Computed values

formula, space group, method, result, measured
hexagonal V2P, "P-62m, No. 189", r2SCAN meta-GGA, calculated density 5.90 g cm⁻³; E_compound − E_competing phases 25 meV/atom; cohesive energy E_c 5.09 eV atom⁻¹; D(E_F) 0.35 per eV per atom, -
monoclinic Rb3TlY2O6, "C2/m, No. 12", r2SCAN meta-GGA, calculated density 5.97 g cm⁻³; E_compound − E_competing phases 22 meV/atom; cohesive energy E_c 4.79 eV atom⁻¹, -
LuBiO3, Ccc2, r²SCAN+rVV10, calculated density 8.47 g cm⁻³; cohesive energy E_c 5.63 eV atom⁻¹, -
orthorhombic LuBO3, "Pnma, No. 62", r2SCAN meta-GGA, calculated density 7.58 g cm⁻³; E_compound − E_competing phases 90 meV/atom; cohesive energy E_c 7.05 eV atom⁻¹, LuBO3 (phase not stated): density 6.9 g/cm³
orthorhombic Sc2FeSi2, "Immm, No. 71", r2SCAN meta-GGA, calculated density 4.11 g cm⁻³; cohesive energy E_c 5.08 eV atom⁻¹; D(E_F) 0.468 per eV per atom, -
orthorhombic Mn4CrSe5, "C2221, No. 20", r2SCAN meta-GGA, calculated density 5.64 g cm⁻³; E_compound − E_competing phases 49 meV/atom; cohesive energy E_c 3.76 eV atom⁻¹, -
tetragonal Tl4OCl2, "P4/mmm, No. 123", r²SCAN+rVV10, calculated density 7.20 g cm⁻³; E_compound − E_competing phases 108 meV/atom; cohesive energy E_c 3.00 eV atom⁻¹, -
Ta4Ni4OsB2, Cmmm, DFT (PBE), calculated density 13.96 g cm⁻³; E_compound − E_competing phases 21 meV/atom; cohesive energy E_c 7.08 eV atom⁻¹; D(E_F) 0.41 per eV per atom, -
tetragonal RbMgP, "P4/nmm, No. 129", r²SCAN+rVV10, calculated density 2.97 g cm⁻³; E_compound − E_competing phases -118 meV/atom; cohesive energy E_c 2.86 eV atom⁻¹, -
orthorhombic YTi2O4, "Cmcm, No. 63", r2SCAN meta-GGA, calculated density 5.36 g cm⁻³; E_compound − E_competing phases 123 meV/atom; cohesive energy E_c 6.77 eV atom⁻¹, -
monoclinic Rb2CoFeO4, "Pc, No. 7", r²SCAN+U, calculated density 4.31 g cm⁻³; E_compound − E_competing phases 5 meV/atom, -
tetragonal Sm5Tl3, "I4/mcm, No. 140", DFT (PBE), calculated density 9.36 g cm⁻³; E_compound − E_competing phases 3 meV/atom; D(E_F) 0.99 per eV per atom, -
cubic Rb2GaAlF6, "Fm-3m, No. 225", r2SCAN meta-GGA, calculated density 3.95 g cm⁻³; E_compound − E_competing phases 100 meV/atom; cohesive energy E_c 4.43 eV atom⁻¹, -
monoclinic Na2IrO4, "P21/c, No. 14", r²SCAN+rVV10, calculated density 6.00 g cm⁻³; cohesive energy E_c 4.29 eV atom⁻¹; D(E_F) 0.36 per eV per atom, -
monoclinic Cs4ThO4, "C2/m, No. 12", r²SCAN+rVV10, calculated density 6.12 g cm⁻³; E_compound − E_competing phases -20 meV/atom; cohesive energy E_c 4.56 eV atom⁻¹, -
monoclinic La2Lu4O9, "C2/m, No. 12", r2SCAN meta-GGA, calculated density 8.76 g cm⁻³; cohesive energy E_c 7.13 eV atom⁻¹, -
hexagonal Li3Ni9BC2, "P-62m, No. 189", r2SCAN meta-GGA, calculated density 6.50 g cm⁻³; cohesive energy E_c 4.62 eV atom⁻¹; D(E_F) 0.29 per eV per atom, -
PbMnO3, Fd-3m, r2SCAN meta-GGA, calculated density 8.39 g cm⁻³; E_compound − E_competing phases 175 meV/atom; cohesive energy E_c 4.51 eV atom⁻¹; D(E_F) 0.57 per eV per atom, -
cubic CsPdF3, "Pm-3m, No. 221", r2SCAN meta-GGA, calculated density 5.76 g cm⁻³; cohesive energy E_c 3.56 eV atom⁻¹, -
monoclinic Cr2BPS6, "P21/m, No. 11", DFT (PBE), calculated density 2.72 g cm⁻³; E_compound − E_competing phases -50 meV/atom; cohesive energy E_c 4.23 eV atom⁻¹, -
orthorhombic Ti3Ir2Si3, "Cmcm, No. 63", r2SCAN meta-GGA, calculated density 8.58 g cm⁻³; E_compound − E_competing phases 80 meV/atom; cohesive energy E_c 6.21 eV atom⁻¹; D(E_F) 0.60 per eV per atom, -
ThCr2Si2-type TlCo2Se2, "I4/mmm, No. 139", r²SCAN+rVV10, calculated density 7.84 g cm⁻³; E_compound − E_competing phases 48 meV/atom; cohesive energy E_c 3.81 eV atom⁻¹; D(E_F) 0.48 per eV per atom, -
orthorhombic LaLuSc2O6, "Pmn21, No. 31", r2SCAN meta-GGA, calculated density 6.57 g cm⁻³; cohesive energy E_c 7.15 eV atom⁻¹, -
Ba2SrTeO6, I4/m, r2SCAN meta-GGA, calculated density 6.12 g cm⁻³; E_compound − E_competing phases -55 meV/atom; cohesive energy E_c 5.08 eV atom⁻¹, -
Tl3SbSe4, I-43m, r²SCAN+rVV10, calculated density 7.17 g cm⁻³; E_compound − E_competing phases 28 meV/atom; cohesive energy E_c 2.93 eV atom⁻¹, -
orthorhombic NaBH4, "Ama2, No. 40", DFT (PBE), calculated density 0.97 g cm⁻³; E_compound − E_competing phases 15 meV/atom; cohesive energy E_c 3.05 eV atom⁻¹, NaBH4 (Fm-3m): density 1.074 g/cm³ (298 K)
tetragonal Ti2RhSi2, "P4/mbm, No. 127", r2SCAN meta-GGA, calculated density 5.83 g cm⁻³; cohesive energy E_c 5.76 eV atom⁻¹; D(E_F) 0.517 per eV per atom, -
monoclinic Y3Sc2Al5B20, "C2/m, No. 12", r2SCAN meta-GGA, calculated density 3.97 g cm⁻³; E_compound − E_competing phases 19 meV/atom; cohesive energy E_c 5.93 eV atom⁻¹; D(E_F) 0.12 per eV per atom, -
orthorhombic Cs2PtP2, "Cmcm, No. 63", r2SCAN meta-GGA, calculated density 5.37 g cm⁻³; cohesive energy E_c 3.45 eV atom⁻¹, -
rhombohedral AlHTe, "R-3, No. 148", r2SCAN meta-GGA, calculated density 3.39 g cm⁻³; E_compound − E_competing phases 52 meV/atom; cohesive energy E_c 3.02 eV atom⁻¹, -
HeLaOBr, P4/nmm, r²SCAN+rVV10, calculated density 4.18 g cm⁻³; E_compound − E_competing phases 46 meV/atom; cohesive energy E_c 4.59 eV atom⁻¹, -
orthorhombic KNaPd, "Pnma, No. 62", r2SCAN meta-GGA, calculated density 3.24 g cm⁻³; E_compound − E_competing phases 137 meV/atom; cohesive energy E_c 1.96 eV atom⁻¹, -